Calculated properties

Within HSE, Zr3SnO8 (P-43m) is found to have a theoretical direct band gap of 5.83 eV.

Ag2In8Sb4As3Te3 (C2) was studied in r²SCAN, where its mean atomic volume equals 33 Å³ per atom.

the La3Cu3Sn2Se2 (110) surface (I2_13) was studied in r²SCAN, where its surface energy per unit area equals 0.9 J/m².

Within r²SCAN+rVV10, a neutral S vacancy in Li3GeS (R-3m) is found to have a change in net spin moment caused by a single vacancy of 0.00 Bohr magnetons.

Within r²SCAN+rVV10, Sr2BeO3 (Cmce) is found to have a formation energy of -3.0 eV per atom.

CaLu2HfSe6 (C2/m) was studied in r²SCAN, where its formation energy equals -2.0 eV per atom.

MgAu2SnO4 (P2/m) was studied in HSE, where its formation energy equals -1.3 eV per atom.

Within r²SCAN+rVV10, the LiAlSiTe2Se2 (011) surface (C2) (remark: perhaps lowered by a distortion) is found to have a surface energy per unit area of 0.6 J/m².